First-principles data

crystal; symmetry; case; theory; calculated band gap [eV]
As1 Ba4 Br1 Se2; P2/m; cell parameters taken from Ba4AsSe2Cl; WC; 0.42
Sc2Se2Te; Immm; +1% biaxial strain in the (100) plane; HSE06; 1.46
As1 Lu2 Te1; R3m; -; HSE06; 0.00
As1 Br2 Sb1 Sr4; P2/m; -; HSE06; 1.67
platinum pernitride; Pa-3; +1.5% uniaxial deformation along [001], cell otherwise fixed; sX-LDA; 1.55
Cs1 S2 Sc1; R-3m; -; PBEsol; 1.47
As1 Ba1 In1; P3m1; cell parameters taken from BaInSb; r²SCAN0; 1.71
Pd1 V2; P4/nmm; at 4 GPa; LDA; 0.00
C2 N4 Sn1; Pn-3m; -; PBEsol; 3.66
N1 Zn1; F-43m; -; PBEsol; 0.00
Al1 Cd4 Zn2; I4/mmm; cell parameters taken from Au4Zn2Al; HSE06; 0.00
Rh4AgLi; Pmmm; +3.6% shear strain between [010] and [001]; HSE06; 0.00